Simulation summary

monoclinic Ag2 Gd1 Mg4 Pd3 (P2/m); r²SCAN; calculated electronic band gap: 0.00 eV